First-principles data

Task: estimate the r2SCAN meta-GGA result for an O atom (bonded to 3 In; 2.71 Å from the defect) at an O vacancy (charge 0; the missing O was bonded to 3 In and 1 Ga; nearest metals Ga at 1.8 Å, In at 2.0 Å, In at 2.3 Å, In at 2.6 Å and Ga at 3.6 Å) in InGaZnO4 with an amorphous structure (remark: such values missed their lab check; a learned potential made the glass; it may ionize in a larger cell).
Answer: C_Q (e²qQ/h) of ¹⁷O 4.96 MHz and quadrupole asymmetry parameter η 0.48